Calculations on P substituting for Al at the Σ7 (321)[-111] symmetric tilt grain boundary in CsCl-type RuAl (one solute atom per 1.00 nm²) with RPBE (remark: not checked against measurements) yield an energy change on moving the solute from a substitutional site in bulk RuAl to the most stable segregation site of -0.57 eV.